Computed values

## single Mn atom adsorbed on the Cu(111) surface at a biaxial tensile strain of 3%
r2SCAN+rVV10 results
distance to the nearest Cu atom (at the easiest hop's saddle): 2.41 Å
height above the clean surface's outermost atom (at the easiest hop's saddle): 1.92 Å
Bader charge (at the easiest hop's saddle): 0.55 e
magnitude of its Hirshfeld spin moment (at the easiest hop's saddle): 4.87 μB